DFT results

Within r2SCAN+rVV10, against HSE06's band edges, H<sub>i</sub> in realgar (tetraarsenic tetrasulfide) is found to have a defect's deepest level, from the nearer band edge of 1.26 eV, a defect's donor level, below the conduction-band bottom of 1.29 eV, a defect's acceptor level, above the valence-band top of 1.26 eV and a formation energy of interstitial H⁺ at the valence-band top of 0.29 eV.
Within r2SCAN+rVV10, against HSE06's band edges, P on S's site in HgZn2Be2S5 (P2/c) is found to have a defect's deepest level, from the nearer band edge of 1.21 eV, a defect's donor level, below the conduction-band bottom of 1.88 eV, a defect's acceptor level, above the valence-band top of 1.21 eV, a defect's classical barrier to capture of 0.85 eV and a peak energy of the acceptor's emission of 1.30 eV.